Compound  Symmetry  System  Functional  Remark  Result
H-precovered 4H-SiC(000-1) surface with bilayer steps, bare only where the reaction needs open sites  -  reaction SiH3CH3(g) → SiH2CH3* + H* (dissociative adsorption) at two neighbouring atoms of a step's edge (bare Si and bare Si), in-plane supercell area 2.62 nm²  RPBE//r2SCAN+rVV10  not checked against measurements; a structure isn't fully relaxed; its electronic state is in doubt  adsorption energy before reaction (negative if bound) 0.11 eV; reaction energy (from the separated reactants to the product) -2.19 eV
hydroxylated m-HfO2(-111) with terminal and bridging OH coverages of 2.3 and 2.3 nm⁻²  -  surface Hf atom (bonded to 6 O, and to F of the adsorbate; 1.8 Å below the adsorbate-free surface's top heavy atom) beside intact adsorbed XeF2, 0.76 nm⁻² coverage  r2SCAN ΔSCF on r2SCAN+rVV10 geometries  its lab check passed, but had no case like this; at best metastable, as a reacted form is lower; less sure for a transition metal in a compound  core-level Hf 4f7/2 binding-energy shift (relative to the substrate's own line) 0.23 eV; initial-state part of the Hf 4f7/2 shift (relative to the substrate's own line) 0.16 eV; final-state (screening) part of the Hf 4f7/2 shift (relative to the substrate's own line) 0.07 eV
tantalum nitride  P-6m2, #187  copper impurity atoms dissolved, rich limits from the elemental reference phases or the onset of spontaneous vacancy formation, neglecting secondary compound phases  PBEsol on r2SCAN geometries  the same calculation in r2SCAN missed its lab check  equilibrium activation energy of diffusion by Ta vacancies, from its most stable site (Ta-rich) 6.22 eV; equilibrium activation energy of diffusion by Ta vacancies, from its most stable site (N-rich) 3.55 eV
gas-phase reaction InH2(OSiMe3) → InH + SiMe3(OH)  -  -  ωB97M(2)//PBE0-D3(BJ)  not checked against measurements  activation enthalpy at 298 K (one step) 190.1 kJ/mol
Cu2O(100) with 5.6 bridging OH per nm² (a model of copper's native oxide)  -  reaction [C6H6N]* + HfCl4 → Cl* + [C6H6N]HfCl3 at a full inhibitor layer of aniline (bound by aniline + OH* → C6H6N* + H2O; 4.2 per nm²), 1.43 nm² cell  r2SCAN+rVV10  not checked against measurements  reaction energy (from the separated reactants to the separated products) 0.48 eV
wurtzite AlN with Ca on 12.5% of the cation sites and compensating vacancies on 4.17% of the N sites  -  stress-free, one quasi-random Al42Ca6N46 cell  r2SCAN+rVV10  -  effective coordination number of Al 3.9; mean bond length of Al 1.895 Å; effective coordination number of Ca 3.4; mean bond length of Ca 2.259 Å; effective coordination number of N 3.7; mean bond length of N 1.904 Å
wurtzite GaN with Gd on 8.33% of the cation sites  -  (0001) film at +1% biaxial strain, one quasi-random Ga44Gd4N48 cell, uniform polarization reversal through the layered hexagonal structure  r2SCAN+rVV10  -  spontaneous polarization (half the charge switched along c) 123.1 μC/cm²; mean travel of the anions relative to the cations 1.222 Å; effective charge of an anion over its travel -3.01 e
one palladium atom on an unsupported 1H-phase TaS2 monolayer with one sulfur vacancy on the upper side  -  -  r2SCAN+rVV10 on rev-vdW-DF2 geometries  not checked against measurements; noisy, as this method makes the sheet falsely magnetic  barrier to pass through the sheet from where it lands (from above) 2.60 eV; barrier to pass through the sheet from where it lands (from below) 2.44 eV
conversion of Si3H8* + Br* to SiH3SiH2SiH2* + HBr* on the Si termination of C49-TiSi2(021) (cell axes a < c < b)  -  -  rev-vdW-DF2  -  Si-H distance in the transition state (breaking bond) 2.15 Å; H-Br distance in the transition state (forming bond) 1.75 Å; magnitude of the transition state's imaginary frequency (rigid slab) 566 cm-1; net Bader charge on the adsorbate in the transition state -0.42 e; zero-point correction to the forward barrier -0.08 eV
the gas-phase dissociative ionization e⁻ + GeCl3(O2CH) → GeCl3⁺ + O2CH + 2 e⁻  -  -  B2GP-PLYP-D3(BJ)//ωB97X-D3(BJ)  not checked against measurements  thermochemical threshold energy at 0 K 12.46 eV
Mo(110) with adsorbed SiHCl3  -  -  optB88-vdW//rev-vdW-DF2  the same calculation in rev-vdW-DF2 missed its lab check on binding energies; some starts fell apart, so it may be short-lived  harmonic free energy of adsorption at 10 Pa (200 °C) 0.56 eV; harmonic free energy of adsorption at 10 Pa (300 °C) 0.80 eV; harmonic free energy of adsorption at 10 Pa (400 °C) 1.04 eV
isolated neutral Be–Nb diatomic system  -  energetically most favorable electronic state identified  scalar-relativistic r2SCAN  -  energy of the next electron configuration found above the lowest (0.1 Å apart) 0.88 eV; energy of the next electron configuration found above the lowest (0.125 Å apart) 0.98 eV; energy of the next electron configuration found above the lowest (0.15 Å apart) 0.94 eV; energy of the next electron configuration found above the lowest (0.2 Å apart) 0.88 eV; energy of the next electron configuration found above the lowest (0.35 Å apart) 0.87 eV; energy of the next electron configuration found above the lowest (0.4 Å apart) 0.19 eV
wurtzite AlN with Sc on 41.7% of the cation sites, with the dopants filling whole columns along c  -  stress-free, Al28Sc20N48 cell, lowest unconstrained path found for polarization reversal in 48 formula units  DFT (r2SCAN)  not checked against measurements  switching barrier 58.8 meV per formula unit
amorphous 4:2:3 indium-gallium-zinc oxide  -  O atom (of a hydroxyl; neighbours In at 2.14 Å (which has 6 O), In at 2.18 Å (6 O), In at 2.22 Å (6 O); H at 1.020 Å; 1.02 Å from the defect) at interstitial H (charge -1; as a hydroxyl; nearest metals Zn at 2.4 Å, Zn at 2.6 Å, Ga at 2.7 Å, In at 2.8 Å and In at 2.8 Å)  LAK ΔSCF on r2SCAN geometries  a learned potential made the glass; metals trap two of the electrons, and in HSE06 such forms are almost never as stable as charge +1; without the cell's charged background, about 0.2 eV higher per unit of positive charge  core-level O 1s binding-energy shift (relative to its element's mean in the defect-free film) 1.02 eV
diamond cubic silicon  Fd-3m, #227  fluorine–carbon defect pair (F_i–C_i), charge 0, spin 1/2, about Cs symmetry, nucleus: Si with 4 Si at 2.30 to 2.37 Å, 3.4 Å from the atom with the most spin, mean of 2 alike  hybrid DFT (HSE06)  sensitive to the k-mesh  net spin on the atom (in its Voronoi cell) 0.045 electrons; net s spin on the atom (in its PAW sphere) 0.005 electrons; net p spin on the atom (in its PAW sphere) 0.019 electrons; net d spin on the atom (in its PAW sphere) 0.001 electrons
reaction [In(H2O)6]³⁺ + C6H5N3 ⇌ [In(C6H5N3)(H2O)5]³⁺ + H2O in aqueous solution  -  ligand, in any protonation state: benzotriazole  LC-ωPBE-D3(BJ)/SMD//B3LYP-D4 with no outer waters  the same calculation in ωB97M-V/SMD missed its lab check; the method's mean absolute error on like measurements is 8.8 log units  log10 of the binding constant at 25 °C 1.6